Formula & Space group & Theory & Result \\
\hline
La2MgIr4Ge3 & P-4m2 & DFT-r2SCAN & per-atom electron population of the occupied Ge(4s) states 1.4; band center ε_4s − E_F of occupied Ge states -9.50 eV; per-atom electron population of the occupied Ge(4p) states 2.9; band center ε_4p − E_F of occupied Ge states -3.97 eV \\
bornhardtite (Co3Se4) & - & DFT-r2SCAN & per-atom electron population of the occupied Co(3d) states 7.7; occupied Co 3d band centre relative to the VBM -1.91 eV; per-atom electron population of the occupied Se(4p) states 4.5; occupied Se 4p band centre relative to the VBM -3.69 eV \\